{"formula": "Cs2F6RbTi", "sg": "I4/m", "case": "Cl_F center (6-fold site), 1 in 18", "xc": "r²SCAN", "remark": "doubtful: the run may have ended in a false, metastable or unconverged electronic or spin state", "density of electronic states g(E) within roughly 0.4 eV on either side of the Fermi level [states/eV per atom]": 0.290, "degree of spin polarisation around E_F [%]": 99.99}
{"formula": "Sc4Ru7Ge6", "sg": "Im-3m", "case": "Bi substituting for Ge, 1 in 12", "xc": "r²SCAN", "a-axis lattice constant [Å]": 8.162, "mean distance between the dopant and its 5 nearest neighbours [Å]": 2.704, "per-atom volume change ΔV/V_0 [%]": 1.929}
{"formula": "Al3LaNi2", "sg": "P6/mmm", "case": "neutral Ni_Al center, 36-atom cell, from the pure elements", "xc": "PET-OMat-S (machine-learned potential)", "E_form [eV]": 0.68}
{"formula": "PPd6S7Y2", "sg": "R3", "case": "far pair", "xc": "r²SCAN", "closest separation of the P atom pair [Å]": 5.771}
{"formula": "Sc3RhGa2", "sg": "P4/mmm", "case": "(110) surface, 9.3 Å film", "xc": "HSE06", "vacuum work function [eV]": 3.91}
{"formula": "Cu4InTi3", "sg": "P4/mmm", "case": "Zn_In center, 1 in 4", "xc": "PET-OMat-S (machine-learned potential)", "substitution energy [eV]": -0.13}
{"formula": "MgY2Au", "case": "(110) film, about 8 Å thick, with Cu for the outermost Au", "xc": "vdW-DF-cx", "vacuum work function [eV]": 3.56}
{"formula": "Ir5Ta", "sg": "Cmmm", "case": "(100) surface, 7.7 Å film", "xc": "BLYP", "remark": "doubtful: it includes the strain energy of another functional's geometry", "γ_surf [J/m2]": 2.76}
{"formula": "MoIr3", "sg": "P63/mmc", "case": "In substituting for Mo, 25% In", "xc": "r²SCAN", "density of electronic states g(E) within roughly 0.4 eV on either side of the Fermi level [states/eV per atom]": 0.515}
{"formula": "CsRbK2Pt2Te4", "sg": "C2", "xc": "r²SCAN", "mean atomic volume [A^3/atom]": 35.2}
{"formula": "GeHfO4", "sg": "I41/a", "case": "Cu_Hf center, 1 in 8", "xc": "PBEsol", "calculated widest band gap in the vicinity of the Fermi level [eV]": 3.154, "calculated HOMO-LUMO gap [eV]": 0.000}
{"formula": "Hf2N4TiZr", "sg": "R-3m", "case": "Mo_Hf center, 1 in 8", "xc": "PET-OMat-S (machine-learned potential)", "substitution energy [eV]": 2.97}
{"formula": "B4Hf5N4Sn3", "sg": "Cm", "xc": "AM05", "remark": "doubtful: it includes the strain energy of another functional's geometry", "ΔE_mix vs. Cmcm Hf2BN and Cmcm Sn2BN [meV/atom]": -14.52}
{"formula": "AsRh4Sn3", "sg": "Pm", "case": "Pd_Rh center (next to 1 As, 2 Rh and 5 Sn), 1 in 16", "xc": "AM05", "density of electronic states g(E) within roughly 0.4 eV on either side of the Fermi level [states/eV per atom]": 0.413}
{"formula": "ordered Hf2Ge0.5Si0.5", "sg": "P4/mcc", "case": "vanadium at the hafnium position, 1 in 16", "xc": "PBEsol", "density of electronic states g(E) within roughly 0.4 eV on either side of the Fermi level [states/eV per atom]": 0.464}
{"formula": "Cs2MgBr4", "sg": "I4/mmm", "case": "(100) surface, 5.4 Å film", "xc": "LDA", "conduction band minimum below the vacuum level [eV]": 2.12}
{"formula": "Ag2Au3Cu12Zn10", "sg": "Fmm2", "case": "middle pair", "xc": "r²SCAN", "density of electronic states g(E) within roughly 0.4 eV on either side of the Fermi level [states/eV per atom]": 0.290}
{"formula": "TiMo2Se6", "sg": "P3m1", "case": "Sb substituting for Se (site 6 of 6), 1 in 24", "xc": "GFN1-xTB (tight binding)", "remark": "doubtful: it relaxed to a cell whose proportions differ from the given one's by over 8%", "density of electronic states g(E) within roughly 0.4 eV on either side of the Fermi level [states/eV per atom]": 0.610}
{"formula": "CrRh5", "sg": "Amm2", "xc": "r²SCAN", "calculated electronic band gap [eV]": 0.00}
{"formula": "D022 InPd3", "case": "Ni_Pd center (site 1 of 2), 1 in 24", "xc": "r²SCAN+rVV10", "substitution energy [eV]": 0.70}
{"formula": "ordered PbS0.125Se0.875", "sg": "Pmmm", "case": "neutral S_Se center (site 2 of 4), 32-atom cell, from the pure elements", "xc": "PBEsol", "E_form [eV]": -0.01}
{"formula": "B2GaMn5", "sg": "I4/mcm", "xc": "r²SCAN", "total magnetic moment per atom [μB/atom]": 1.29}
{"formula": "CdCu2SnTe4", "sg": "I-42m", "case": "Fe_Cu center, 1 in 8", "xc": "PBEsol", "remark": "doubtful: the moment doesn't fit the electron count, so bands are partly filled on this k-mesh", "total magnetization of the cell [Bohr magnetons]": 3.304, "maximum site-projected spin moment [Bohr magnetons]": 2.829}
{"formula": "Mo2NbV6", "case": "thin (001)-oriented layer, about 9 Å thick (on the ordered crystal's own axes), with Ti for the outermost V", "xc": "PBEsol", "calculated electronic band gap [eV]": 0.00}
{"formula": "MgO6Sn4Zn", "sg": "Cm", "case": "isolated sheet, 1 layer", "xc": "r²SCAN+D3(BJ)", "electron band mass [m_e]": 0.89}
{"formula": "AuCu4Sn", "sg": "F-43m", "case": "neutral Au_Sn center, 24-atom cell, from the pure elements", "xc": "HSE06", "remark": "doubtful: it includes the strain energy of another functional's geometry", "E_form [eV]": 0.04}
{"formula": "Al2GaPSb2", "sg": "Cm", "xc": "LDA", "electron band mass [m_e]": 0.21}
{"formula": "GeKTe3", "sg": "P-1", "xc": "r²SCAN+rVV10", "remark": "doubtful", "directional harmonic mean hole mass ⟨1/m_h*⟩⁻¹ [m_e]": 0.470}
{"formula": "alpha-Sn", "sg": "Fd-3m", "case": "Lu substituting for Sn, 3.12% Lu", "xc": "PBEsol", "density of electronic states g(E) within roughly 0.4 eV on either side of the Fermi level [states/eV per atom]": 0.215}
{"formula": "LuAuSi", "sg": "P-6m2", "case": "In substituting for Si, 1 in 8", "xc": "PET-OMAD-S (machine-learned potential)", "substitution energy [eV]": 0.59}
{"formula": "Hf4Sb4Ta", "sg": "I4/m", "xc": "PET-MAD-S 1.6 (machine-learned potential)", "G_H [GPa]": 30.50, "Hill-averaged Young's modulus [GPa]": 75.48, "C11 [GPa]": 77.62, "C12 [GPa]": 56.67, "C13 [GPa]": 15.32, "C33 [GPa]": 102.4}
{"formula": "wurtzite MgSe", "sg": "P63mc", "case": "Sb_Mg center, 1 in 24", "xc": "r²SCAN+D3(BJ)", "total magnetization of the cell [Bohr magnetons]": 1, "maximum site-projected spin moment [Bohr magnetons]": 0.399}